{"compound": "CsLiReBr6", "space_group": "P-31c", "method": "r²SCAN+rVV10", "Vzz(Br) [×10²¹ V/m²]": 33.0, "electric field gradient asymmetry η at the bromine nucleus": 0.16, "modulus of the bromine nuclear quadrupole coupling e²Qq/h [MHz]": 246, "highest ν_NQR(Br) [MHz]": 124}